Simulation summary

## substitutional P at one S site next to a vacant S site in the same S plane of freestanding single-layer 2H-WS2
dielectric-dependent range-separated hybrid r²SCAN results
remark: a charge is only barely stable
most stable charge with Fermi level in mid gap: -1 e
highest stable charge: 1 e
lowest stable charge: -1 e

## P_ad on free-standing ML 2H-MoS2
rev-vdW-DF2 results
most stable charge with Fermi level in mid gap: 0.00 e

## Cr on W's site beside O on Se's site in free-standing monolayer 2H-WSe2
r²SCAN+rVV10 results
most stable charge with Fermi level in mid gap: 0.00 e

## OH on P's site in free-standing monolayer phosphorene
rev-vdW-DF2 results
most stable charge with Fermi level in mid gap: 0.00 e

## Li adatom on free-standing monolayer InSe
r²SCAN+rVV10 results
most stable charge with Fermi level in mid gap: 1 e

## H adatom on freestanding monolayer 1T-ZrSe2
r²SCAN+rVV10 results
most stable charge with Fermi level in mid gap: 1 e

## single H atom adsorbed on free-standing puckered SnS monolayer
hybrid DFT (HSE06) results
most stable charge with Fermi level in mid gap: 1 e
highest stable charge: 1 e
lowest stable charge: -1 e

## Pd-adatom defect on free-standing monolayer PdS2 in the pentagonal phase
rev-vdW-DF2 results
most stable charge with Fermi level in mid gap: 0.00 e